DFT results

formula	space group	case	method	volume [Å³ per atom]
rhombohedral intermetallic WNb<sub>2</sub>Mo<sub>3</sub>Co<sub>7</sub>	R3m	-0.75% (11-20) biaxial strain	PBEsol	12